First-principles data

## non-crystalline SiO2 with 4.1 surface OH groups per square nanometer, reaction O-H* + Mo(MeCp)(CO)2(NO) → O-Mo(CO)2(NO)* + MeCpH (Mo(MeCp)(CO)2(NO) = dicarbonyl(methylcyclopentadienyl)(nitrosyl)molybdenum) at a full inhibitor layer of bis(dimethylamino)dimethylsilane (bound by SiMe2(NMe2)2 + H* → SiC4H12N* + C2H7N; 2.1 per nm²), less one molecule per cell,, A = 1.45 nm² per cell
r²SCAN+rVV10 results
remark: an unconfirmed saddle; one patch of a glass that a learned potential made; the reference layer relaxed to a lower form; the slab has a lower form
Bader charge of the reacting O atom at the transition state: -1.45 e
Bader charge of the reacting H atom at the transition state: 0.61 e
Bader charge of the reacting Mo atom at the transition state: 1.62 e
Bader charge of the reacting C atom at the transition state: -0.13 e